Simulation summary

amorphous InGaZnO4 of low density (4.75 g/cm³), O atom (neighbours Ga at 1.84 Å (which has 4 O), In at 2.10 Å (4 O), In at 2.15 Å (6 O); 2.65 Å from the defect) at an O vacancy (charge 0; the missing O was bonded to 1 In, 1 Ga and 2 Zn; nearest metals Zn at 2.1 Å, Ga at 2.2 Å, In at 2.3 Å, Zn at 2.4 Å and Zn at 3.0 Å), 1 eV broadening, energy scale calibrated to ZnO's measured peak | LAK with a full core hole on r2SCAN geometries (remark: not checked against measurements; a learned potential made the glass) | O K-edge absorption cross section at the 1st of 3 peaks 0.97 Mb | O K-edge XAS intensity at the top of peak 2 of 3 (as a cross section) 1.06 Mb | O K-edge absorption cross section at the 3rd of 3 peaks 0.53 Mb
amorphous phase of In-Ga-Zn-O with 1:1:4 cation stoichiometry, O atom (neighbours Ga at 1.83 Å (which has 5 O), Zn at 1.95 Å (4 O), In at 2.06 Å (6 O)), defect-free, melt-quenched sample 3, broadened by 1 eV, energy scale aligned to the experimental peak of ZnO | r2SCAN with a full core hole (remark: not checked against measurements; a learned potential made the glass) | O K-edge absorption cross section at the 1st of 3 peaks 1.15 Mb | O K-edge XAS intensity at the top of peak 2 of 3 (as a cross section) 0.76 Mb | O K-edge absorption cross section at the 3rd of 3 peaks 0.46 Mb
amorphous In-Ga-Zn oxide (In:Ga:Zn = 1:3:2), O atom (neighbours Zn at 1.88 Å (which has 4 O), Zn at 1.95 Å (4 O), In at 2.12 Å (5 O)), defect-free, quenched sample 2, 1 eV broadening, energy scale calibrated to ZnO's measured peak | r2SCAN with half a core hole (remark: not checked against measurements; a learned potential made the glass) | O K-edge absorption cross section at the 1st of 5 peaks 0.82 Mb | O K-edge XAS intensity at the top of peak 2 of 5 (as a cross section) 0.76 Mb | O K-edge absorption cross section at the 3rd of 5 peaks 0.85 Mb | O K-edge XAS peak cross-section (peak 4 of 5) 0.82 Mb | O K-edge XAS peak cross-section (peak 5 of 5) 0.55 Mb
amorphous phase of In-Ga-Zn-O with 1:1:2 cation stoichiometry, O atom (neighbours Ga at 1.84 Å (which has 5 O), Zn at 1.91 Å (4 O), Zn at 1.97 Å (4 O)), defect-free, melt-quenched sample 3, broadened by 1 eV, energy scale aligned to the experimental peak of ZnO | LAK with a full core hole on r2SCAN geometries (remark: not checked against measurements; a learned potential made the glass) | O K-edge absorption cross section at the 1st of 3 peaks 1.14 Mb | O K-edge XAS intensity at the top of peak 2 of 3 (as a cross section) 0.73 Mb | O K-edge absorption cross section at the 3rd of 3 peaks 0.41 Mb